Calculated properties

BaBe2Sb2 in P-3m1, No. 164 was studied in r2SCAN+rVV10, where its calculated band gap equals 0.2 eV. Hf11Al3B16 in P-6m2, No. 187 was studied in r2SCAN, where its shear modulus equals 174 GPa and its Young's modulus equals 405 GPa. Within r2SCAN+rVV10, the (0001) surface of CaTe in P63/mmc, No. 194 is found to have a surface energy of 0.4 J/m2. CsZnScSe3 in Cmcm, No. 63 was studied in HSE06, where its formation energy equals -1.5 eV/atom. Within r2SCAN, Sr4YO4N in I4/m, No. 87 is found to have an electronic permittivity by r2SCAN of 4.29. Pt2Nb7N6 in R3m, No. 160 was studied in r2SCAN, where its formation energy equals -1.1 eV/atom. Hg2Mn2O7 in Fd-3m was studied in r2SCAN, where its net magnetic moment equals 0.4 μB/atom. Within r2SCAN, NaNdO2 in I41/amd is found to have a density of 5.36 g/cm³ and an energy above competing phases of -96 meV/atom.